{"formula": "wz-AlN", "case": "(0001) layer under equibiaxial strain of 0%, domain-wall-free polarity inversion through the h-BN-like layered structure", "xc": "RPA@r2SCAN on r2SCAN+rVV10 geometries", "remark": "not checked against measurements", "ferroelectric switching energy barrier [meV per formula unit]": 435.8}
{"formula": "polar orthorhombic (Pca21) HfO2 with Ba on 3.12% of the cation sites and compensating vacancies on 1.56% of the O sites", "case": "(001) film, 0% biaxial strain, Hf31BaO63 SQS cell, homogeneous polarization switching via Pbcm with O crossing the cation planes", "xc": "r2SCAN+rVV10", "remark": "not checked against measurements", "ferroelectric switching energy barrier [meV per formula unit]": 160.2, "reaction energy of polarization switching, E_final − E_initial, without dopant rearrangement [meV per formula unit]": -0.1, "spontaneous polarization Ps (half the switched charge along c) [μC/cm²]": 64.9}
{"formula": "polar orthorhombic (Pca21) HfO2 with Fe on 6.25% of the cation sites and compensating vacancies on 1.56% of the O sites", "case": "stress-free, one SQS (Hf30Fe2O63), homogeneous switching, polar layers become spacers and spacers become polar", "xc": "r2SCAN+rVV10", "remark": "not checked against measurements; another path to the same state is lower", "ferroelectric switching energy barrier [meV per formula unit]": 84.8}
{"formula": "Y,Ti-codoped polar orthorhombic (Pca2_1) Hf0.5Zr0.5O2 with Y on 6.25% and Ti on 3.12% of the cation sites and compensating vacancies on 1.56% of the O sites", "case": "σ = 0, Zr15Hf14Y2TiO63 SQS (one configuration), homogeneous P reversal through P4_2/nmc", "xc": "PBEsol", "remark": "not checked against measurements", "ferroelectric switching energy barrier [meV per formula unit]": 32.7, "reaction energy of polarization switching, E_final − E_initial, without dopant rearrangement [meV per formula unit]": 2.4, "spontaneous polarization Ps (half the switched charge along c) [μC/cm²]": 49.2}
{"formula": "polar orthorhombic (Pca21) Hf0.5Zr0.5O2 with Fe on 6.25% of the cation sites and compensating vacancies on 1.56% of the O sites", "case": "stress-free, one quasi-random Hf15Zr15Fe2O63 cell, lowest unconstrained path found for polarization reversal in 32 formula units", "xc": "r2SCAN+rVV10", "remark": "not checked against measurements", "ferroelectric switching energy barrier [meV per formula unit]": 38.9}
{"formula": "indium-doped wurtzite AlN (33.3% of cation sites)", "case": "(0001) film with εxx = εyy = +2% in the film plane, one Al32In16N48 SQS supercell, all dipoles reversed together via the layered hexagonal structure", "xc": "r2SCAN+rVV10", "remark": "not checked against measurements", "ferroelectric switching energy barrier [meV per formula unit]": 394.0, "reaction energy of polarization switching, E_final − E_initial, without dopant rearrangement [meV per formula unit]": -0.1, "spontaneous polarization Ps (half the switched charge along c) [μC/cm²]": 116.8}
{"formula": "Y,Ta-codoped polar orthorhombic ZrO2 (Pca2₁) with 3.12% Y and 3.12% Ta on the cation sites", "case": "cell relaxed to zero stress, single Zr30YTaO64 SQS, lowest-energy polarization inversion path found with no imposed uniformity, 32 f.u.", "xc": "LDA", "remark": "not checked against measurements", "ferroelectric switching energy barrier [meV per formula unit]": 28.4}
{"formula": "Y/F co-substituted polar orthorhombic ZrO2, Y at 12.5% of the cation sublattice and F at 6.25% of the anion sublattice", "case": "stress-free, one Zr28Y4O60F4 SQS, homogeneous ferroelectric reversal, oxygen shifting across the cation planes via the Pbcm phase", "xc": "r2SCAN+rVV10", "remark": "not checked against measurements", "ferroelectric switching energy barrier [meV per formula unit]": 126.2, "reaction energy of polarization switching, E_final − E_initial, without dopant rearrangement [meV per formula unit]": 2.1, "spontaneous polarization Ps (half the switched charge along c) [μC/cm²]": 63.2}
{"formula": "wurtzite GaN doped with Sc (25% of all cation sites), with the dopants filling adjacent c-planes in sequence", "case": "homogeneous ferroelectric switching via the layered hexagonal (h-BN-like) state, Ga36Sc12N48 supercell, zero external stress", "xc": "r2SCAN", "remark": "not checked against measurements", "ferroelectric switching energy barrier [meV per formula unit]": 324.2, "reaction energy of polarization switching, E_final − E_initial, without dopant rearrangement [meV per formula unit]": 0.0}
{"formula": "wz-GaN", "case": "(0001) layer under equibiaxial strain of -1%, domain-wall-free polarity inversion through the h-BN-like layered structure", "xc": "LDA", "remark": "not checked against measurements", "ferroelectric switching energy barrier [meV per formula unit]": 645.7}
{"formula": "Ca,Mo-codoped polar orthorhombic ZrO2 (Pca2₁) with 3.12% Ca and 3.12% Mo on the cation sites", "case": "cell relaxed to zero stress, single Zr30CaMoO64 SQS, lowest-energy polarization inversion path found with no imposed uniformity, 32 f.u.", "xc": "r2SCAN+rVV10", "remark": "not checked against measurements", "ferroelectric switching energy barrier [meV per formula unit]": 18.5}
{"formula": "polar orthorhombic (Pca21) Hf0.5Zr0.5O2 with Sc on 6.25% of the cation sites and compensating vacancies on 1.56% of the O sites", "case": "(001) film, +2% biaxial strain, Hf15Zr15Sc2O63 SQS cell, homogeneous polarization switching via Pbcm with O crossing the cation planes", "xc": "LDA", "remark": "not checked against measurements", "ferroelectric switching energy barrier [meV per formula unit]": 143.5, "reaction energy of polarization switching, E_final − E_initial, without dopant rearrangement [meV per formula unit]": 2.3, "spontaneous polarization Ps (half the switched charge along c) [μC/cm²]": 67.4}